Simulation summary

With DFT-HSE06, we obtain for CsYSnCl6 (P312) (-1.5% biaxial strain in the (0001) plane) a calculated band gap of 4.83 eV.
Calculations on Nb$_{2}$Ti$_{2}$N$_{3}$ (I4/mmm, tetragonal) with r2SCAN+SOC yield a calculated band gap of 0.00 eV.